rutile germanium oxide (space group P42/mnm, no. 136), (001) surface, t_film = 11.6 Å by HSE06@PBE => electron affinity 5.90 eV
molybdic oxide-II, sheet, 2 ML by HSE06@PBE => electron affinity 6.29 eV; vs observed: MoO3 (Pnma): electron affinity 6.4 eV
BGaAlP3 (space group Imm2, no. 44), (010) surface, t_film = 7.2 Å by GGA-PBEsol => electron affinity 4.89 eV
YAlO3 (space group R-3c), (11-20) surface, 7.9 Å film by r²SCAN => electron affinity 2.09 eV
chalcopyrite MgSiN2 (space group I-42d), (110) surface, 11.4 Å film by GGA-PBEsol => electron affinity 2.66 eV
MgCdI4 (space group C2/m, no. 12), sheet, 1L nanosheet by PBE0@PBE => electron affinity 3.31 eV
GaAlAsSb (space group Cm, no. 8), (010) surface, t_film = 8.4 Å by HSE06@PBE => electron affinity 3.69 eV
GaAl2PAs2 (space group P3m1, no. 156), (11-20) surface, t_film = 5.9 Å by GGA-PBE => electron affinity 5.02 eV
CdV2O6 (space group C2/m), (010) surface, 5.4 Å film by PBE+D2 => electron affinity 4.87 eV
GaAlNP (space group P3m1, no. 156), (11-20) surface, t_film = 6.9 Å by RPBE => electron affinity 3.54 eV
SnGeSiN4 (space group P21/m, no. 11), (010) surface, t_film = 7.9 Å by HSE03 => electron affinity 5.31 eV
Ga3PSb2 (space group I-4m2, no. 119), (100) surface, t_film = 8.5 Å by GGA-PBE => electron affinity 4.21 eV
Pb2SSe (space group P3m1), (11-20) surface, 8.4 Å film by GGA-PBEsol => electron affinity 3.71 eV
Cd5HgS6 (space group Cm, no. 8), (010) surface, t_film = 6.3 Å by GGA-PBE => electron affinity 4.29 eV
ScSnSe2I (space group I-4m2, no. 119), (100) surface, t_film = 4.5 Å by BLYP => electron affinity 3.76 eV
Sb2Se2Te, sheet by GGA-PBE (remark: doubtful) => electron affinity 4.12 eV